First-principles data

formula	space group	case	functional	remark	result
(111) A15 AuNb3 surface	-	-	r²SCAN	on (111), with the saddle 0.64 eV below the gas	r²SCAN barrier height E_b for dissociative chemisorption of gaseous H2O 0.00 eV
(100) ZnIr2La3 surface	Pnma	-	r²SCAN	on (100), with the saddle 0.58 eV below the gas	r²SCAN barrier height E_b for dissociative chemisorption of gaseous H2O 0.00 eV
(001) ordered TiGe0.5Si1.5 surface	Pmmn	-	r²SCAN	on the Ti side of (001), with the saddle 0.09 eV below the gas	r²SCAN barrier height E_b for dissociative chemisorption of gaseous H2O 0.00 eV
Zr2CSb2	P-3m1	(0001) surface	r²SCAN	on (0001), next to Sb	r²SCAN barrier height E_b for dissociative chemisorption of gaseous H2O 2.19 eV; activation barrier E_a for H2O(ads) dissociation calculated with the r2SCAN functional 2.31 eV; r²SCAN transition state energy for dissociative chemisorption of H2O 2.19 eV; adsorption energy ΔE_ads of H2O dissociated into neighboring fragments, calculated with r2SCAN 2.16 eV
(001) GaInHf3N2 surface	P2/m	-	r²SCAN	on (001), next to Ga	r²SCAN barrier height E_b for dissociative chemisorption of gaseous H2O 0.26 eV; activation barrier E_a for H2O(ads) dissociation calculated with the r2SCAN functional 0.62 eV; r²SCAN transition state energy for dissociative chemisorption of H2O 0.26 eV
(0001) Zr16N17 surface	P-3m1	-	r²SCAN	on (0001), O next to Zr, H to N	r²SCAN barrier height E_b for dissociative chemisorption of gaseous H2O 0.43 eV; activation barrier E_a for H2O(ads) dissociation calculated with the r2SCAN functional 0.77 eV; r²SCAN transition state energy for dissociative chemisorption of H2O 0.43 eV
(001) Bi15NdSbOSe10 surface	Pm	-	r²SCAN	on the Se side of (001), with the saddle 0.70 eV below the gas	r²SCAN barrier height E_b for dissociative chemisorption of gaseous H2O 0.00 eV
(001) Au2NbTi2B4 surface	C2/m	-	r²SCAN	on (001), next to Au	r²SCAN barrier height E_b for dissociative chemisorption of gaseous H2O 1.30 eV; activation barrier E_a for H2O(ads) dissociation calculated with the r2SCAN functional 1.58 eV; r²SCAN transition state energy for dissociative chemisorption of H2O 1.30 eV; adsorption energy ΔE_ads of H2O dissociated into neighboring fragments, calculated with r2SCAN 0.57 eV
(111) Ir8Ni12FeRe2B6 surface	Fm-3m	-	r²SCAN	on the ReB3 side of (111), with the saddle 0.06 eV below the gas	r²SCAN barrier height E_b for dissociative chemisorption of gaseous H2O 0.00 eV
(131) PtLuB3 surface	Cmcm	-	r²SCAN	on (131), with the saddle 0.84 eV below the gas	r²SCAN barrier height E_b for dissociative chemisorption of gaseous H2O 0.00 eV
(001) Cu49TcGe6 surface	Pmm2	-	r²SCAN	on the TcCu4Ge2 side of (001), with the saddle 0.11 eV below the gas	r²SCAN barrier height E_b for dissociative chemisorption of gaseous H2O 0.00 eV
(001) Nb4Ta3B4C4 surface	Immm	-	r²SCAN	on (001), O next to Nb, H to C and Nb	r²SCAN barrier height E_b for dissociative chemisorption of gaseous H2O 0.09 eV; activation barrier E_a for H2O(ads) dissociation calculated with the r2SCAN functional 0.68 eV; r²SCAN transition state energy for dissociative chemisorption of H2O 0.09 eV